Simulation summary

According to DFT (PBEsol), N substituting for O (site 3 of 6) in Ta3NbO10 (Amm2) (1 in 20) has a total magnetization of the cell of 1 μB and a max. atomic spin moment ms of 0.514 μB. At the r2SCAN meta-GGA level, a neutral Sn-on-Ge antisite in GeSi2C2Sn (Cm) (36-atom cell) shows an average outward displacement of the defect's nearest neighbors of 0.119 Å and a largest host-atom relaxation distance of 0.139 Å. According to r2SCAN meta-GGA, substitutional Cl on the O site (Cl_O) (3-fold site) in manganite (HMnO₂) (site fraction 1/16) has a cell parameter a of 5.446 Å, a unit-cell parameter b of 5.436 Å, a lattice parameter c of 5.511 Å, a mean separation between the doped site and its nearest neighbour (NN) of 1.936 Å and an atomic volume change ΔΩ/Ω0 of 8.943 %. At the DFT (PBEsol) level, NaLiTiMoO6 (R3) shows an effective mass of electrons of 1.38 m_e. At the r2SCAN meta-GGA level, ordered InAs₀.₈Sb₀.₂(100) surface (I4̄m2) (6.6 Å slab) shows a CBM depth below vacuum of 4.47 eV. According to WC, AlIn₅As₄P₂ (Pmm2) (remark: doubtful: it includes the strain energy of another functional's geometry) has an E_f of -0.25 eV/atom. At the RPBE level, rock-salt HfN (Fm3̄m) shows a near-Fermi-level density of states (DOS, window half-width ≈ 0.2 eV) of 0.304 states/eV per atom and an average Fermi velocity of 10.95 10⁵ m/s. According to PBE+D3(BJ), a neutral S vacancy (next to 3 In) in In3GaSe2S2 (P3m1) (32-atom cell) has a calculated maximum gap around the Fermi energy of 0.530 eV and a calculated energy of the lowest unoccupied state relative to the highest occupied state of 0.530 eV. According to r2SCAN meta-GGA, hexagonal Laves phase Os₂Y(101̄0) surface (4.5 Å slab) has a work function of 3.07 eV. At the r2SCAN meta-GGA level, Si substituting for As in rock-salt YAs (Fm-3m) (1 in 16) shows a cell parameter a of 5.826 Å, a doped-site bond distance d_avg, averaged over the 6 nearest neighbours of 2.903 Å and an atomic volume change ΔΩ/Ω0 of 0.042 %. In the lab, Ga2O3 (β) shows an electron affinity of 4 eV (bulk). At the DFT (PBE) level, α-Ga₂O₃(0001) surface (R3̄c) (6.8 Å slab) shows a CBM depth below vacuum of 4.23 eV. According to WC, a (111)-cut slab of Rb₂S (~9 Å thick) has an IP of 2.50 eV. According to DFT (PBEsol), substitutional Hg on the Au site (Hg_Au) in AuPS₄ (I4̄) (site fraction 1/4) has a calculated maximum gap around the Fermi energy of 0.805 eV and a calculated energy of the lowest unoccupied state relative to the highest occupied state of 0.000 eV. At the PBE+D3(BJ) level, substitutional Mo on the W site (Mo_W) (site 3 of 3) in W₃NbSe₈ (Pmm2) (site fraction 1/6) (remark: doubtful) shows a near-Fermi-level density of states (DOS, window half-width ≈ 0.4 eV) of 0.267 states/eV per atom. At the DFT (PBEsol) level, TiGeSi(001) surface (C2/c) (4.4 Å slab) shows a calculated band gap of 0.00 eV. According to DFT-LDA, a neutral Te vacancy in TeSO6 (R-3) (32-atom cell) has a total magnetization of the cell of 6 μB and a max. atomic spin moment ms of 0.389 μB. According to HSE06@PBE, a sheet of InSe (R3m) (3 layers) has an IP of 5.82 eV. At the DFT (PBE) level, ordered Si₁.₅Ge₁.₅N₄ (Pm) shows a Γ-point frequency of the computational cell's topmost phonon branch of 976.7 cm⁻¹ and an energy relative to the composition-weighted average of Si₃N₄ and Ge₃N₄ in their P63/m forms of 15.06 meV atom⁻¹. At the HSE06 hybrid DFT level, substitutional Zn on the Ga site (Zn_Ga) in a sheet of ordered In₀.₅Ga₀.₅S₀.₅Se₀.₅ (site fraction 1/9) (remark: doubtful) shows an IP of 6.46 eV. According to DFT (PBEsol), the (11-20) surface of Cd2AsCl (R3m) (4.4 Å film) has an IP of 5.60 eV. According to PBE+D3(BJ), ordered MoS₀.₅Se₁.₅ (Pmn2₁) has a cell parameter a of 3.245 Å, a unit-cell parameter b of 5.617 Å, a lattice parameter c of 12.59 Å, a density of 6.669 g/cm3, a mean nearest-neighbour (NN) spacing of 2.463 Å and a mean interlayer distance of 6.296 Å. According to r2SCAN+rVV10, substitutional Mo on the W site (Mo_W) (next to 6 Te) in WSeTe (P6̄m2) (site fraction 1/8) has a calculated maximum gap around the Fermi energy of 0.663 eV and a calculated energy of the lowest unoccupied state relative to the highest occupied state of 0.663 eV. Experimentally, AlYO3 (perovskite, Pnma) has a formation enthalpy of -1813.4 kJ/mol (298 K). At the DFT (PBEsol) level, AlYO₃ (R32) shows an E_f of -3.22 eV/atom. According to DFT (PBEsol), a neutral O vacancy (site 1 of 4) in Sn3GeO8 (Pmmm) (24-atom cell, from the pure elements) has a formation enthalpy of 3.87 eV.